Computed values

crystal; space group; system; theory; calculated Eg^dir [eV]
Cd3HgZnS5; R3m, no. 160; -; DFT (LDA); 0.509
Ag2SnSiTe4; P1, no. 1; under uniaxial strain of +4.5% in the [010] direction; r²SCANh; 0.790
elemental chlorine; Cmce, no. 64; at 1.5 GPa; DFT (r2SCAN); 2.980
In2Ga2SSe5; Cm, no. 8; -; MS1; 0.628
In5GaP5As; Pmm2, no. 25; -; r²SCAN+D3(BJ)+SOC; 0.857
SnPt2SSe5; P3m1, no. 156; (0001) plane strained biaxially by -1.2%; DFT (LDA); 0.851
TiPt2Se6; C2/m; -; HSE06+D3(BJ); 0.862
LiNbPtZn; F-43m, no. 216; -; N12; 0.754